Relaxed structures from a DFT study of these cases:
- an N dangling bond (backed by three Ga) with added F near the interface of SiO2 on the polar faces of GaN
- an N dangling bond (backed by three Ga) near the interface of SiO2 on the polar faces of GaN

They can include metastable forms and reference structures, such as a clean host or a free molecule. Learned potentials proposed many of the starting structures, and made any amorphous part.

A periodic cell (FGa79H5N75O73Si33, charge -2), relaxed in r2SCAN:
266
Lattice="11.4786 0 0 -0.4415 11.4701 0 0.483 -0.349 25.1699" pbc="T T T"
N 2.349 8.857 0.47
N 8.398 7.198 0.64
N 4.61 11.129 0.645
N 9.398 4.198 0.739
N 6.247 4.879 0.802
N 3.245 5.747 0.774
N 0.158 6.496 0.784
N 5.413 8.027 0.767
N 1.915 0.468 0.869
N 10.329 1.199 0.94
N 7.215 1.935 0.931
N 1.023 3.473 0.887
N 7.736 10.355 0.873
N 4.119 2.727 1.007
N 10.744 9.575 1.136
Ga 10.251 7.795 1.174
Ga 8.013 5.447 1.308
Ga 1.899 7.084 1.304
Ga 4.087 9.359 1.255
Ga 1.013 10.08 1.318
Ga 6.788 0.113 1.402
Ga 3.73 0.885 1.385
Ga 11.14 4.765 1.39
Ga 5.016 6.218 1.416
Ga 7.211 8.547 1.371
Ga 0.583 1.698 1.518
Ga 9 2.443 1.457
Ga 2.774 4.009 1.464
Ga 9.498 10.869 1.501
Ga 5.89 3.186 1.555
N 8.057 5.485 3.311
N 1.916 7.056 3.3
N 10.25 7.729 3.316
N 7.197 8.547 3.338
N 4.113 9.325 3.269
N 1.09 10.092 3.341
N 6.757 0.128 3.376
N 3.694 0.903 3.37
N 0.598 1.678 3.449
N 8.961 2.448 3.421
N 2.777 3.983 3.406
N 11.16 4.718 3.358
N 4.998 6.26 3.366
N 5.876 3.191 3.477
N 9.396 10.88 3.472
Ga 10.755 9.535 3.808
Ga 0.123 6.529 3.919
Ga 5.429 8.058 3.95
Ga 1.927 0.378 3.99
Ga 10.296 1.173 4.038
Ga 7.203 1.901 4.023
Ga 4.092 2.684 4.021
Ga 1.008 3.473 4.011
Ga 9.385 4.247 3.981
Ga 6.323 4.996 4.007
Ga 3.224 5.779 3.97
Ga 8.521 7.26 3.954
Ga 2.368 8.827 3.962
Ga 7.646 10.324 3.994
Ga 4.555 11.085 3.979
N 9.377 4.243 5.946
N 3.236 5.759 5.927
N 0.141 6.515 5.917
N 8.501 7.273 5.941
N 5.429 8.049 5.937
N 2.364 8.824 5.938
N 10.755 9.559 5.879
N 1.904 0.387 5.957
N 10.295 1.17 6.002
N 7.18 1.912 5.972
N 4.083 2.692 5.983
N 1.005 3.459 5.954
N 6.307 4.998 5.964
N 7.634 10.323 5.966
N 4.552 11.09 5.959
Ga 8.946 2.449 6.546
Ga 11.156 4.731 6.537
Ga 1.913 7.036 6.517
Ga 10.279 7.804 6.51
Ga 9.432 10.808 6.525
Ga 6.763 0.126 6.585
Ga 3.657 0.89 6.57
Ga 0.6 1.671 6.576
Ga 5.864 3.212 6.566
Ga 2.756 3.993 6.564
Ga 8.059 5.51 6.602
Ga 4.988 6.271 6.585
Ga 7.193 8.545 6.584
Ga 4.117 9.31 6.593
Ga 1.006 10.074 6.557
N 3.646 0.895 8.532
N 0.607 1.662 8.544
N 8.919 2.443 8.482
N 5.845 3.219 8.522
N 2.72 4.005 8.513
N 11.144 4.706 8.49
N 1.934 7.041 8.454
N 10.261 7.796 8.495
N 9.434 10.804 8.504
N 6.765 0.132 8.554
N 8.032 5.502 8.578
N 4.988 6.267 8.559
N 7.196 8.552 8.564
N 4.128 9.31 8.581
N 1.016 10.086 8.564
Ga 10.267 1.162 9.015
Ga 0.156 6.52 8.985
Ga 7.165 1.942 9.14
Ga 4.049 2.722 9.068
Ga 9.374 4.21 9.121
Ga 2.33 8.792 9.149
Ga 4.547 11.126 9.139
Ga 1.906 0.387 9.225
Ga 0.979 3.453 9.184
Ga 6.263 4.976 9.237
Ga 3.211 5.767 9.182
Ga 8.516 7.279 9.196
Ga 5.461 8.02 9.216
Ga 10.745 9.539 9.196
Ga 7.678 10.335 9.173
N 10.226 1.177 10.901
N 0.219 6.518 10.855
N 3.98 2.754 10.955
N 7.119 1.95 11.097
N 9.356 4.192 11.059
N 3.215 5.759 11.11
N 2.365 8.795 11.112
N 7.736 10.359 11.134
N 4.529 11.143 11.128
N 0.901 3.423 11.214
N 8.505 7.261 11.193
N 5.48 8.042 11.247
N 1.922 0.402 11.294
N 6.206 4.947 11.256
N 10.784 9.482 11.255
Ga 4.123 9.332 11.486
Ga 11.105 4.832 11.577
Ga 6.793 0.152 11.705
Ga 3.736 1.039 11.746
Ga 0.431 1.572 11.697
Ga 8.917 2.412 11.667
Ga 5.711 3.112 11.724
Ga 8.012 5.431 11.743
Ga 10.348 7.592 11.654
Ga 9.535 10.902 11.682
Ga 2.713 3.992 11.796
Ga 1.88 6.992 11.782
Ga 4.905 6.257 11.948
Ga 7.266 8.61 11.895
Ga 1.083 10.033 11.918
O 10.641 6.004 13.034
O 10.954 0.33 13.2
O 4.835 2.01 13.206
H 2.722 3.93 13.321
H 1.633 6.92 13.285
O 8.935 2.002 13.438
O 6.649 -0.137 13.456
O 8.19 5.202 13.526
O 7.365 8.935 13.699
O 1.4 9.816 13.684
O 4.761 6.338 13.776
Si 9.594 5.565 14.199
Si 9.814 0.93 14.254
Si 7.061 10.365 14.409
O 8.494 11.116 14.746
Si 4.93 2.425 14.793
O 6.038 3.633 14.783
O 3.123 8.095 14.802
Si 2.363 9.519 14.922
O 3.541 10.654 14.919
O 10.143 4.299 15.011
Si 3.861 6.683 15.069
O 9.537 6.9 15.116
O 3.497 2.935 15.342
O 2.748 5.498 15.302
O 10.546 1.69 15.481
O 5.412 1.216 15.741
O 0.961 3.473 15.684
O 6.086 10.257 15.717
Si 10.869 3.212 15.949
Si 2.459 4.032 15.93
O 7.252 5.941 15.867
Si 6.729 4.392 16.045
Si 4.715 11.093 15.96
Si 8.446 6.999 16.291
O 1.58 9.563 16.321
O 4.679 6.85 16.49
O 7.881 3.426 16.633
O 8.193 8.572 16.619
O 10.54 9.87 16.796
O 5.544 4.491 17.159
Si 9.059 9.69 17.443
O 10.311 3.358 17.479
O 2.571 4.134 17.515
Si 0.51 9.58 17.51
O 4.177 10.808 17.453
O 9.065 6.386 17.647
O 8.155 11.023 17.616
Si 5.193 5.965 17.763
Si 8.757 3.264 18
O 0.529 8.142 18.275
O 6.548 6.472 18.512
O 0.907 10.777 18.546
O 8.46 1.872 18.741
Si 8.006 0.336 18.927
Si 2.725 4.87 18.93
O 4.036 5.83 18.873
Si 8.077 6.018 18.886
Si 4.864 -0.198 18.991
O 9.434 9.277 18.965
O 6.422 0.206 19.067
O 8.293 4.415 19.052
O 1.44 5.796 19.245
O 4.02 1.161 19.263
Si 0.948 7.302 19.613
O 2.946 3.653 19.948
O 4.017 10.025 19.957
Si 1.217 -0.134 20.079
O 8.511 6.866 20.136
O 1.676 1.409 20.262
Si 3.164 2.093 20.295
O 2.218 8.063 20.256
Si 9.447 10.149 20.347
O 8.177 11.144 20.275
O 10.716 11.135 20.502
O 11.14 7.143 20.593
Si 2.888 9.372 20.949
O 1.718 10.486 21.065
Si 9.633 7.379 21.178
O 9.448 8.979 21.436
O 4.005 2.172 21.661
O 5.377 0.032 22.363
O 3.366 8.952 22.43
O 9.22 6.558 22.477
Si 4.871 1.479 22.834
O 1.403 7.568 23.401
O 5.746 8.94 23.491
O 9.902 2.245 23.624
O 6.079 2.252 23.583
O 4.902 4.445 23.551
O 11.022 4.691 23.569
O 1.164 1.145 23.733
O 8.361 4.309 23.672
O 2.315 5.012 23.666
O 7.807 -0.252 23.844
O 7.061 6.543 23.81
O 4.337 6.894 23.847
O 8.322 8.641 23.822
Si 2.44 8.687 23.784
Ga 5.629 10.685 23.816
O 9.918 10.669 23.805
O 1.801 10.189 23.867
O 3.729 1.07 23.971
Ga 6.606 4.046 24.012
Ga 0.751 5.972 23.991
Si 8.733 7.085 23.959
Ga 10.902 0.868 24.143
Si 9.82 3.773 24.076
Si 3.776 5.384 24.142
F 10.492 7.423 24.172
Si 5.819 7.528 24.16
Si 2.365 0.264 24.281
Si 8.481 10.158 24.267
H 1.526 3.093 25.032
H 7.661 1.561 25.074
H 4.675 2.402 25.161

A periodic cell (FGa79H5N75O73Si33), relaxed in r2SCAN:
266
Lattice="11.4786 0 0 -0.4415 11.4701 0 0.483 -0.349 25.1699" pbc="T T T"
N 2.309 8.828 0.433
N 8.454 7.216 0.515
N 4.567 11.106 0.614
N 9.38 4.195 0.696
N 6.244 4.88 0.746
N 3.228 5.729 0.73
N 0.118 6.483 0.711
N 5.407 8.008 0.695
N 1.881 0.456 0.833
N 1.01 3.461 0.843
N 7.719 10.362 0.822
N 10.311 1.19 0.877
N 7.191 1.931 0.891
N 10.7 9.506 0.935
N 4.106 2.718 0.968
Ga 4.069 9.338 1.23
Ga 8.003 5.436 1.263
Ga 1.881 7.055 1.271
Ga 10.225 7.655 1.33
Ga 7.195 8.558 1.322
Ga 1.064 10.083 1.296
Ga 6.745 0.116 1.361
Ga 3.706 0.882 1.355
Ga 8.973 2.436 1.42
Ga 2.76 3.991 1.44
Ga 11.128 4.732 1.355
Ga 4.999 6.201 1.381
Ga 0.559 1.695 1.486
Ga 5.874 3.186 1.525
Ga 9.425 10.911 1.478
N 4.083 9.309 3.227
N 6.745 0.113 3.332
N 3.668 0.883 3.333
N 11.144 4.713 3.316
N 8.052 5.488 3.256
N 4.984 6.249 3.32
N 1.891 7.036 3.255
N 10.241 7.745 3.294
N 7.185 8.532 3.278
N 1.011 10.059 3.266
N 0.576 1.668 3.409
N 8.948 2.43 3.376
N 5.861 3.183 3.438
N 2.761 3.969 3.372
N 9.414 10.837 3.403
Ga 0.123 6.501 3.927
Ga 5.409 8.044 3.926
Ga 2.339 8.806 3.932
Ga 10.735 9.529 3.949
Ga 1.902 0.366 3.961
Ga 10.283 1.164 4.018
Ga 7.186 1.891 4.002
Ga 4.077 2.67 4.004
Ga 0.995 3.462 3.995
Ga 9.37 4.232 3.959
Ga 6.31 4.987 3.983
Ga 3.213 5.762 3.952
Ga 8.486 7.248 3.957
Ga 7.628 10.311 3.966
Ga 4.539 11.073 3.957
N 1.889 0.367 5.916
N 7.171 1.903 5.94
N 0.993 3.448 5.927
N 9.367 4.233 5.911
N 6.301 4.99 5.93
N 3.226 5.751 5.898
N 0.126 6.506 5.891
N 8.495 7.264 5.913
N 5.421 8.04 5.898
N 2.344 8.817 5.893
N 10.742 9.545 5.9
N 7.632 10.312 5.923
N 4.542 11.079 5.922
N 10.282 1.151 5.965
N 4.073 2.681 5.953
Ga 8.935 2.44 6.536
Ga 11.144 4.715 6.536
Ga 1.906 7.027 6.511
Ga 10.265 7.778 6.54
Ga 9.41 10.808 6.546
Ga 6.752 0.118 6.567
Ga 3.647 0.88 6.555
Ga 0.59 1.659 6.566
Ga 5.854 3.203 6.555
Ga 2.746 3.982 6.558
Ga 8.049 5.494 6.598
Ga 4.981 6.26 6.575
Ga 7.181 8.538 6.576
Ga 4.108 9.301 6.572
Ga 1.011 10.069 6.577
N 1.93 7.032 8.437
N 6.762 0.124 8.525
N 3.641 0.886 8.507
N 0.605 1.653 8.523
N 8.92 2.439 8.464
N 5.842 3.213 8.503
N 2.716 3.996 8.499
N 11.139 4.699 8.479
N 4.988 6.259 8.539
N 10.261 7.784 8.493
N 7.195 8.544 8.54
N 4.125 9.301 8.547
N 9.432 10.796 8.496
N 8.031 5.493 8.56
N 1.014 10.077 8.554
Ga 10.266 1.159 9.018
Ga 0.159 6.506 9.001
Ga 7.163 1.934 9.133
Ga 4.048 2.713 9.064
Ga 9.371 4.205 9.134
Ga 2.334 8.781 9.146
Ga 4.544 11.117 9.128
Ga 1.905 0.382 9.23
Ga 0.975 3.444 9.19
Ga 6.263 4.969 9.242
Ga 3.213 5.758 9.182
Ga 8.51 7.27 9.201
Ga 5.458 8.014 9.21
Ga 10.745 9.529 9.21
Ga 7.672 10.327 9.171
N 10.232 1.171 10.895
N 3.986 2.747 10.948
N 0.226 6.51 10.865
N 7.126 1.944 11.081
N 9.356 4.194 11.072
N 3.226 5.753 11.105
N 2.374 8.787 11.095
N 7.741 10.354 11.118
N 4.535 11.139 11.113
N 0.9 3.417 11.214
N 8.509 7.258 11.178
N 5.485 8.04 11.231
N 1.928 0.395 11.285
N 6.216 4.943 11.254
N 10.791 9.475 11.252
Ga 4.128 9.329 11.49
Ga 11.106 4.831 11.605
Ga 6.801 0.148 11.702
Ga 3.747 1.036 11.741
Ga 0.432 1.56 11.712
Ga 8.921 2.404 11.669
Ga 5.72 3.108 11.727
Ga 10.35 7.582 11.673
Ga 9.538 10.896 11.682
Ga 2.718 3.986 11.797
Ga 8.017 5.437 11.772
Ga 1.894 6.987 11.79
Ga 7.272 8.606 11.891
Ga 1.096 10.023 11.919
Ga 4.915 6.255 11.96
O 10.633 6.038 13.053
O 10.971 0.326 13.187
O 4.89 2.044 13.206
H 2.732 3.925 13.321
H 1.679 6.925 13.298
O 6.658 -0.166 13.445
O 8.944 1.985 13.434
O 8.184 5.304 13.563
O 7.414 8.93 13.684
O 1.475 9.771 13.665
O 4.813 6.367 13.785
Si 9.608 5.577 14.242
Si 9.834 0.925 14.256
Si 7.086 10.351 14.404
O 8.514 11.113 14.746
Si 4.974 2.432 14.808
O 6.071 3.647 14.864
O 3.184 8.086 14.894
Si 2.402 9.502 14.94
O 3.562 10.652 14.944
O 10.148 4.244 14.954
Si 3.945 6.675 15.115
O 3.525 2.918 15.336
O 2.827 5.492 15.317
O 9.638 6.828 15.271
O 10.592 1.679 15.469
O 5.456 1.207 15.733
O 0.993 3.504 15.671
O 6.114 10.238 15.711
Si 10.905 3.207 15.929
Si 2.503 4.028 15.927
O 7.383 5.851 16.028
Si 4.753 11.088 15.965
Si 6.79 4.322 16.155
O 1.558 9.571 16.304
Si 8.534 6.954 16.434
O 4.8 6.791 16.529
O 8.206 8.534 16.645
O 7.918 3.302 16.694
O 10.518 9.887 16.847
O 5.634 4.448 17.292
O 10.365 3.362 17.466
O 2.627 4.118 17.513
Si 0.509 9.598 17.505
Si 9.038 9.663 17.48
O 4.237 10.823 17.472
O 8.124 10.986 17.667
Si 5.282 5.941 17.847
O 9.13 6.482 17.862
Si 8.834 3.213 18.039
O 0.524 8.17 18.29
O 0.93 10.796 18.531
O 6.613 6.438 18.678
O 8.593 1.829 18.818
Si 2.754 4.877 18.915
O 4.072 5.828 18.907
Si 4.889 -0.158 19.001
Si 8.024 0.328 18.979
O 9.387 9.209 19.002
O 6.432 0.294 19.123
O 8.367 4.372 19.082
Si 8.148 5.981 19.055
O 1.466 5.813 19.2
O 4.002 1.178 19.266
Si 0.998 7.313 19.588
O 2.912 3.671 19.958
O 4.045 10.062 19.974
Si 1.211 -0.132 20.059
O 2.277 8.069 20.219
O 1.652 1.413 20.27
Si 3.132 2.111 20.279
O 8.158 11.091 20.327
Si 9.442 10.115 20.356
O 8.608 6.628 20.452
O 10.711 11.105 20.478
O 11.239 7.148 20.643
Si 2.897 9.393 20.916
O 1.709 10.485 21.055
Si 9.777 7.374 21.293
O 9.482 8.958 21.468
O 3.961 2.201 21.662
O 5.325 0.033 22.318
O 3.316 8.949 22.425
Si 4.83 1.478 22.795
O 9.664 6.771 22.819
O 1.309 7.534 23.371
O 5.712 8.945 23.421
O 4.942 4.483 23.498
O 11.061 4.609 23.528
O 6.046 2.236 23.563
O 9.782 2.256 23.601
O 8.364 4.428 23.63
O 2.336 4.943 23.613
O 1.128 1.145 23.7
O 6.98 6.564 23.663
Si 2.367 8.661 23.733
O 9.79 10.761 23.683
O 7.695 -0.236 23.849
O 4.26 6.899 23.809
O 8.286 8.656 23.809
Ga 5.53 10.68 23.779
O 3.701 1.039 23.948
Ga 0.794 5.879 23.915
Si 8.533 7.079 23.935
O 1.723 10.162 23.868
Si 9.793 3.788 24.037
Ga 6.614 3.996 23.961
Ga 10.854 0.913 24.064
Si 3.781 5.358 24.101
Si 5.73 7.542 24.093
Si 2.325 0.25 24.236
Si 8.401 10.199 24.205
F 11.03 8.888 24.681
H 7.636 1.546 25.034
H 1.518 3.074 24.989
H 4.666 2.389 25.122

A periodic cell (FGa79H5N75O73Si33, charge +1, net moment 1 μB), relaxed in r2SCAN:
266
Lattice="11.4786 0 0 -0.4415 11.4701 0 0.483 -0.349 25.1699" pbc="T T T"
N 2.309 8.832 0.431
N 8.453 7.22 0.519
N 4.568 11.109 0.62
N 9.38 4.199 0.699
N 6.245 4.886 0.748
N 3.23 5.73 0.732
N 0.119 6.485 0.711
N 5.406 8.011 0.696
N 1.882 0.458 0.836
N 1.01 3.464 0.849
N 7.718 10.366 0.824
N 10.312 1.193 0.88
N 7.191 1.935 0.892
N 10.698 9.507 0.937
N 4.103 2.719 0.963
Ga 4.067 9.339 1.233
Ga 8.007 5.44 1.27
Ga 1.879 7.058 1.272
Ga 10.225 7.656 1.334
Ga 7.196 8.562 1.325
Ga 1.061 10.085 1.297
Ga 6.748 0.119 1.37
Ga 3.705 0.883 1.361
Ga 8.975 2.44 1.423
Ga 2.759 3.994 1.445
Ga 11.128 4.736 1.359
Ga 4.998 6.207 1.386
Ga 0.559 1.698 1.49
Ga 5.873 3.189 1.523
Ga 9.425 10.914 1.48
N 4.083 9.311 3.23
N 6.746 0.117 3.337
N 3.669 0.886 3.337
N 11.145 4.716 3.321
N 8.052 5.491 3.262
N 4.984 6.252 3.325
N 1.892 7.038 3.258
N 10.241 7.747 3.298
N 7.185 8.535 3.281
N 1.011 10.061 3.268
N 0.577 1.671 3.413
N 8.949 2.433 3.38
N 5.861 3.186 3.437
N 2.763 3.972 3.377
N 9.415 10.839 3.406
Ga 0.123 6.504 3.929
Ga 5.409 8.047 3.929
Ga 2.339 8.809 3.934
Ga 1.902 0.369 3.964
Ga 10.284 1.165 4.021
Ga 7.187 1.895 4.003
Ga 4.079 2.673 4.007
Ga 0.995 3.464 3.998
Ga 9.371 4.234 3.962
Ga 6.31 4.989 3.986
Ga 3.213 5.765 3.954
Ga 8.486 7.251 3.96
Ga 10.735 9.532 3.951
Ga 7.629 10.313 3.969
Ga 4.54 11.076 3.96
N 1.891 0.37 5.92
N 7.173 1.906 5.943
N 0.995 3.451 5.934
N 9.37 4.236 5.917
N 6.302 4.992 5.935
N 3.226 5.754 5.905
N 0.127 6.508 5.898
N 8.497 7.266 5.918
N 5.422 8.041 5.904
N 2.345 8.819 5.899
N 10.744 9.548 5.904
N 7.633 10.315 5.926
N 4.543 11.081 5.925
N 10.283 1.153 5.968
N 4.075 2.683 5.958
Ga 8.937 2.441 6.539
Ga 11.145 4.717 6.537
Ga 1.906 7.03 6.51
Ga 10.265 7.782 6.54
Ga 9.41 10.811 6.548
Ga 6.754 0.12 6.57
Ga 3.648 0.881 6.557
Ga 0.591 1.66 6.568
Ga 5.858 3.204 6.558
Ga 2.749 3.983 6.558
Ga 8.051 5.496 6.6
Ga 4.983 6.263 6.576
Ga 7.183 8.541 6.578
Ga 4.11 9.304 6.574
Ga 1.01 10.073 6.579
N 1.93 7.035 8.448
N 6.765 0.125 8.528
N 3.642 0.887 8.511
N 0.606 1.655 8.527
N 8.922 2.441 8.467
N 5.845 3.214 8.506
N 2.717 3.997 8.508
N 11.142 4.702 8.488
N 4.988 6.259 8.548
N 10.262 7.786 8.497
N 7.196 8.545 8.543
N 9.434 10.798 8.498
N 8.033 5.495 8.564
N 4.128 9.304 8.552
N 1.015 10.081 8.559
Ga 10.267 1.16 9.022
Ga 0.154 6.51 8.995
Ga 7.166 1.933 9.136
Ga 4.054 2.711 9.063
Ga 9.371 4.204 9.137
Ga 2.338 8.793 9.141
Ga 4.548 11.121 9.132
Ga 1.908 0.387 9.236
Ga 0.975 3.441 9.193
Ga 6.267 4.967 9.245
Ga 3.214 5.758 9.17
Ga 8.51 7.271 9.203
Ga 5.461 8.018 9.214
Ga 10.745 9.534 9.212
Ga 7.674 10.329 9.174
N 10.234 1.174 10.898
N 3.991 2.747 10.949
N 0.229 6.514 10.87
N 7.129 1.945 11.084
N 9.363 4.195 11.075
N 3.232 5.752 11.119
N 2.379 8.796 11.099
N 7.743 10.355 11.121
N 4.538 11.142 11.115
N 0.904 3.418 11.225
N 8.513 7.258 11.18
N 5.488 8.04 11.234
N 1.932 0.4 11.292
N 6.222 4.941 11.255
N 10.792 9.478 11.254
Ga 4.139 9.335 11.499
Ga 11.107 4.83 11.615
Ga 6.805 0.15 11.709
Ga 0.43 1.555 11.727
Ga 8.924 2.404 11.675
Ga 5.727 3.106 11.733
Ga 1.9 7.003 11.737
Ga 10.346 7.592 11.679
Ga 9.536 10.899 11.687
Ga 3.753 1.035 11.751
Ga 2.724 3.975 11.783
Ga 8.021 5.438 11.772
Ga 7.277 8.607 11.895
Ga 1.091 10.034 11.924
Ga 4.937 6.257 11.964
O 10.655 6.046 13.06
O 10.975 0.33 13.189
O 4.888 2.037 13.204
H 2.753 3.928 13.315
H 1.698 6.923 13.274
O 6.651 -0.183 13.447
O 8.939 1.977 13.436
O 8.2 5.305 13.559
O 7.412 8.918 13.687
O 1.452 9.754 13.666
O 4.833 6.351 13.783
Si 9.62 5.576 14.246
Si 9.831 0.921 14.261
Si 7.085 10.34 14.408
O 8.515 11.101 14.736
Si 4.973 2.423 14.809
O 3.162 8.056 14.833
O 6.071 3.636 14.86
O 10.161 4.237 14.941
Si 2.393 9.482 14.933
O 3.561 10.622 14.936
Si 3.942 6.659 15.096
O 3.522 2.914 15.327
O 2.812 5.477 15.26
O 9.645 6.824 15.274
O 10.583 1.672 15.476
O 5.441 1.19 15.729
O 0.993 3.483 15.668
O 6.112 10.228 15.713
Si 10.902 3.2 15.932
Si 2.496 4.023 15.913
O 7.376 5.855 16.016
Si 4.746 11.07 15.963
Si 6.788 4.325 16.15
O 1.566 9.528 16.304
Si 8.531 6.953 16.431
O 4.771 6.785 16.518
O 8.205 8.533 16.636
O 7.918 3.309 16.688
O 10.525 9.87 16.839
O 5.627 4.453 17.282
O 10.362 3.368 17.465
O 2.628 4.164 17.492
Si 0.511 9.576 17.503
Si 9.043 9.658 17.473
O 4.224 10.801 17.467
O 8.137 10.987 17.654
Si 5.277 5.944 17.842
O 9.126 6.48 17.858
Si 8.829 3.216 18.037
O 0.523 8.152 18.295
O 0.938 10.775 18.523
O 6.61 6.445 18.664
O 8.586 1.83 18.809
Si 2.758 4.889 18.912
O 4.075 5.841 18.91
Si 4.889 -0.169 18.991
Si 8.026 0.325 18.965
O 9.385 9.202 18.996
O 6.433 0.282 19.1
O 8.356 4.373 19.079
Si 8.141 5.982 19.052
O 1.47 5.811 19.226
O 4.004 1.168 19.254
Si 0.992 7.311 19.602
O 2.929 3.664 19.93
Si 1.205 -0.135 20.043
O 4.051 10.064 19.985
O 1.634 1.418 20.226
Si 3.117 2.102 20.247
O 2.264 8.079 20.238
Si 9.436 10.11 20.348
O 8.156 11.091 20.316
O 8.599 6.626 20.452
O 10.711 11.093 20.47
O 11.231 7.148 20.652
Si 2.891 9.404 20.92
O 1.719 10.513 21.055
Si 9.767 7.375 21.292
O 9.467 8.958 21.467
O 3.917 2.175 21.652
O 5.388 0.059 22.313
O 3.31 8.981 22.44
Si 4.805 1.481 22.778
O 9.661 6.775 22.823
O 1.314 7.529 23.367
O 5.7 8.948 23.423
O 6.015 2.266 23.537
O 4.94 4.469 23.498
O 11.066 4.603 23.528
O 9.774 2.254 23.612
O 8.373 4.433 23.623
O 2.336 4.935 23.618
O 1.131 1.161 23.708
O 6.98 6.559 23.669
Si 2.352 8.67 23.737
O 9.791 10.762 23.689
O 4.272 6.883 23.798
O 8.271 8.658 23.813
Ga 5.53 10.679 23.803
O 7.694 -0.23 23.85
O 3.711 0.992 23.932
Ga 0.793 5.877 23.913
Si 8.535 7.083 23.938
O 1.681 10.158 23.877
Si 9.798 3.787 24.04
Ga 6.629 4.043 23.965
Ga 10.856 0.915 24.065
Si 3.776 5.354 24.108
Si 5.731 7.544 24.095
Si 2.312 0.244 24.24
Si 8.401 10.201 24.207
F 11.02 8.878 24.685
H 7.651 1.545 25.036
H 1.516 3.077 24.994
H 4.656 2.392 25.117
